DFT results

Crystal & Space group & Case & Functional & Remark & Result \\
\hline
HfPd2 & #69 & - & HISS & - & density of states within about 0.4 eV of the Fermi level 0.410 states/eV per atom \\
Nb3WO8 & #221 & - & DFT (LDA) & - & density of states within about 0.4 eV of the Fermi level 1.076 states/eV per atom \\
Nb5Cr & #65 & - & DFT-r2SCAN & - & density of states within about 0.4 eV of the Fermi level 1.204 states/eV per atom; highest zone-centre vibration of the computed cell 244.9 cm⁻¹ \\
Sc4BiSb3Te4 & #107 & - & r2SCAN+SOC & - & density of states within about 0.4 eV of the Fermi level 0.480 states/eV per atom \\
Ag5Sn & #155 & - & DFT-PBEsol & - & density of states within about 0.4 eV of the Fermi level 0.268 states/eV per atom; highest zone-centre vibration of the computed cell 165.4 cm⁻¹ \\
Ru2NiPdP2 & #115 & - & DFT-r2SCAN & doubtful & density of states within about 0.4 eV of the Fermi level 0.506 states/eV per atom \\
ZrTiTa4Mo6 & #12 & at 7.5 GPa & DFT (LDA) & - & density of states within about 0.4 eV of the Fermi level 0.976 states/eV per atom \\
PdNb2S4Se2 & #12 & - & HISS & - & density of states within about 0.4 eV of the Fermi level 0.103 states/eV per atom \\
TiCrMo & Imma & - & DFT-PBEsol & - & density of states within about 0.4 eV of the Fermi level 0.711 states/eV per atom; shear modulus (Hill average) 69.44 GPa; Young's modulus (Hill average) 187.5 GPa; highest zone-centre vibration of the computed cell 398.2 cm⁻¹; energy of mixing from TiCr2 and TiMo2 in the Fd-3m structure 26.74 meV/atom; Poisson's ratio (Hill average) 0.350 \\
Y2ScPt6Pd3 & C2/m & +1.5% biaxial strain in the (010) plane, other dimensions held & SOGGA11 & - & density of states within about 0.4 eV of the Fermi level 0.717 states/eV per atom; energy relative to the unstrained cell 7.748 meV/atom; mean in-plane stress, positive in tension 5.106 GPa \\
NbTi5C6 & #164 & +3% uniaxial strain along [0001], other dimensions held & DFT-r2SCAN & - & density of states within about 0.4 eV of the Fermi level 0.210 states/eV per atom; energy relative to the unstrained cell 15.07 meV/atom; uniaxial stress, positive in tension 15.17 GPa \\
Mg4ZnCd3Hg4 & #215 & on the lattice of Mg4ZnCd3In4 & DFT-r2SCAN & - & density of states within about 0.4 eV of the Fermi level 0.375 states/eV per atom \\